At the r2SCAN level, B1 YN (non-spin-polarized) shows a mass per unit volume of 5.83 g/cc and a cohesive energy of 6.41 eV/atom. As measured, YN (Fm-3m) has a cohesive energy of 1197 kJ/mol (heats of formation). As measured, YN (cubic, Fm-3m) has a density of 5.9 g/cm³ (theoretical density).
According to r2SCAN, Sc8As3Se4 (C2/m) has a mass per unit volume of 4.71 g/cc, an E_compound − E_competing phases of 48 meV/atom, a cohesive energy of 5.01 eV/atom and a N(EF) of 0.46 per eV per atom.
At the r2SCAN level, Au4Ag4Ba3 (Immm) shows a mass per unit volume of 9.51 g/cc, an E_compound − E_competing phases of 42 meV/atom, a cohesive energy of 3.33 eV/atom and a N(EF) of 0.41 per eV per atom.
At the r2SCAN level, Sc2O2Te (I4/mmm) shows a mass per unit volume of 5.11 g/cc, an E_compound − E_competing phases of 47 meV/atom and a cohesive energy of 6.21 eV/atom.